| Crystal | Symmetry | System | measured | Functional | Remark | Result |
|---|---|---|---|---|---|---|
| Ag6InAl | R-3 | (11-20) surface, 3.8 Å film | - | r²SCAN+SOC | - | surface energy 1.0 J/m² |
| (110) AgIn4 surface | I4/mmm, no. 139 | 7.0 Å thick film | - | SCAN+rVV10 | - | work function 4.2 eV |
| In9Sn2Bi | P4/mmm | neutral In-on-Sn antisite, 24-atom cell, from the pure elements | - | DFT-HSE06 | doubtful: it includes the strain energy of another functional's geometry | defect formation energy -0.2 eV |
| (001) CuTeSe surface | P213, no. 198 | 9.4 Å thick film | bulk CuTeSe (phase not stated): band gap 0 eV (a metal, no gap) | DFT-HSE06 | - | calculated band gap 0.0 eV |
| Rh4NiZnIn2 | P4/mmm, no. 123 | neutral rhodium vacancy (V_Rh), 32-atom supercell | - | DFT-r2SCAN | - | mean outward shift of the defect site's first shell of neighbours -0.078 Å; largest shift of a host atom 0.166 Å |
| (101) Ba5Sr4Mg surface | P4/mmm, no. 123 | 12.9 Å thick film | - | DFT-HSE06 | - | work function 2.4 eV |
| ZrSnS4 | P21 | Sc substituting for Zr, 1 in 4 | - | SG4 | - | calculated widest gap near the Fermi level 0.758 eV; calculated gap between filled and empty levels 0.000 eV |
| Ba2Au4Ga3Sb | C222, no. 21 | potassium at the barium position (K_Ba), on 1 of 6 sublattice sites | - | DFT-HSE06 | - | density of states within about 0.4 eV of the Fermi level 0.358 states/eV per atom |